Simulation summary

GW (G₀W₀@r²SCAN) gives triclinic As2 O11 Te3 (space group P1̄, triclinic) a theoretical E_g of 5.43 eV.